Formula	Space group	Case	Method	Remark	Result	measured
orthorhombic In₂SnO₅	Pnma, #62	Clᵢ	r²SCAN, against HSE06's band edges	-	donor ionization energy 1.21 eV; deepest defect transition level, from the nearer of the VBM and CBM 1.21 eV; energy of the defect's acceptor level (E_VBM = 0) 1.30 eV	-
rhombohedral Li₂Mg₃Si₂	R3m, #160	-	HSE06 hybrid DFT	-	calculated minimum vertical gap between the valence and conduction bands 1.17 eV	-
orthorhombic Ba₃As₄	Fdd2, #43	-	HSE06 hybrid DFT	-	calculated minimum vertical gap between the valence and conduction bands 1.01 eV; calculated band-gap energy (incl. SOC) 1.00 eV	-
tetragonal Ac₃VN₅	I4/mcm, #140	-	r2SCAN meta-GGA	-	shear modulus 58 GPa; tensile modulus 150 GPa	-
cubic La₃BiO₆	I2₁3, #199	-	r2SCAN meta-GGA	-	average volume per atom 18.2 A^3/atom	-
rhombohedral Al₃Se₄	R3̄m, #166	-	r²SCAN+rVV10	-	density 4.46 g/cm^3; energy above the lowest-energy combination of other phases 122 meV/atom; cohesive energy of the solid 3.98 eV/atom; DOS(EF) 0.16 per eV per atom	-
(101̄) monoclinic Zr₂TaC₂ surface	C2/c, #15	-	r2SCAN meta-GGA	-	r²SCAN adsorption energy of O -3.383 eV	-
CaPt3	Pm-3m	-	r2SCAN meta-GGA	-	density 15.44 g/cm^3; energy above the lowest-energy combination of other phases 188 meV/atom; cohesive energy of the solid 5.40 eV/atom; DOS(EF) 1.00 per eV per atom	-
BaLa7Ti8Sb8O48	C2	-	r²SCANh	-	ΔEf -2.79 eV/atom	-
(101̄1) hexagonal ThFe₃Al₂ surface	P6/mmm, #191	-	r2SCAN meta-GGA	-	work function φ 3.95 eV	-
chalcopyrite CdGeAs₂	-	-	HSE06+D3	-	ΔEf -0.09 eV/atom	formation enthalpy -64.8 kJ/mol
(010) orthorhombic Mg₂Rh₃Ga surface	Cmmm, #65	-	r2SCAN meta-GGA	-	surface energy γ 1.72 J m⁻²	-
rhombohedral Y₂SeS	R3m, #160	-	DFT (PBEsol)	-	total magnetic moment per atom 0.00 μB per atom	-
(0001) hexagonal YHf₃N₄ surface	P6₃/mmc, #194	-	r2SCAN meta-GGA	on (0001), next to Y	r2SCAN activation energy for dissociation of adsorbed H₂ 0.02 eV; final-state energy for H₂ dissociation onto adjacent sites (r2SCAN) -2.78 eV; energy of the H₂ dissociation transition state with the r2SCAN functional -0.18 eV	-
cubic HoAl₃	Pm3̄m, #221	-	r2SCAN meta-GGA	-	bulk modulus K 86 GPa	-
β-Ga2O3	C2/m	(100) surface	r2SCAN meta-GGA	-	energy change upon H₂O adsorption on a metal or metalloid ion -0.65 eV; energy change upon NH₃ adsorption on a metal or metalloid ion -0.82 eV; adsorption energy difference (H₂O minus NH₃) at a metal or metalloid cation site 0.17 eV	-